According to DFT (r2SCAN), hexagonal Hf6InPb intermetallic (P-6m2, No. 187) (remark: doubtful: the cell and its end members may not have kept one structure) has a mixing enthalpy with respect to P63/mmc Hf3In and P63/mmc Hf3Pb of -7.152 meV atom⁻¹.